Calculated properties

Compound; Symmetry; System; Method; Remark; Result
CaBiO3; R3; -; r2SCAN; -; formation enthalpy -2.02 eV per atom
tetragonal LaYInGa; P4mm; -; r²SCAN+SOC; -; "DOS within ~0.2 eV of E_F 0.562 states/eV per atom; average Fermi velocity 4.070 10⁵ m/s"
monoclinic Sr2CaRuO6; P21/c; ruthenium-site bismuth (BiRu), 1 in 4; HSE06; doubtful: it includes the strain energy of another functional's geometry; ΔE_sub 1.47 eV
orthorhombic Sc2ZrN3; Immm; (001) face, 4.8 Å film; PBEsol; -; DOS within ~0.2 eV of E_F 0.378 states/eV per atom
GaNbO4; P2/c; -; WC; doubtful: it includes the strain energy of another functional's geometry; formation enthalpy -2.41 eV per atom
Ag2B2SSe3; C2; -; PBEsol; -; cell volume per atom 17.7 Å^3/atom
Sc6As2S; C2/m; (010) surface, 5.6 Å film; r2SCAN; -; DOS within ~0.2 eV of E_F 1.022 states/eV per atom
tetragonal YTiIr2Al; I-4m2; (100) face, 6.0 Å film; SOGGA; -; theoretical energy gap 0.00 eV
tetragonal Y2Ir4GeSi3; P-4m2; neutral iridium monovacancy (VIr) (site 2 of 3), 30-atom cell; r²SCAN-L; -; DOS within ~0.4 eV of E_F 0.488 states/eV per atom
hexagonal SrPt3Ga2; P6/mmm; neutral gallium-on-platinum antisite (GaPt), 36-atom cell, from the pure elements; PBEsol; -; formation enthalpy 1.39 eV
ZrTi3N; Pm-3m; neutral N vacancy, 35-atom cell; HSE06; -; DOS within ~0.4 eV of E_F 0.657 states/eV per atom
monoclinic GeSi5; P2; germanium-site indium (InGe), 1 in 8; HSE06; -; "theoretical largest energy gap near the Fermi level 0.867 eV; theoretical gap between the highest occupied and lowest unoccupied levels 0.000 eV"